DFT results

bare W(110) slab, surface W atom (bonded to 10 W, and to Si of the adsorbate; 0.1 Å above the adsorbate-free surface's top heavy atom) beside reacted SiH2Cl2 (split into SiH2 (on W) and 2 × Cl (on W)), coverage 0.88 per nm² by PBEsol ΔSCF on r2SCAN+rVV10 geometries (remark: its lab check passed, but had no case like this; other products may be lower) → core-level W 4f7/2 binding energy (from the Fermi level, calibrated to one measured line) 31.19 eV, core-level W 4f7/2 binding-energy shift (relative to the substrate's own line) -0.20 eV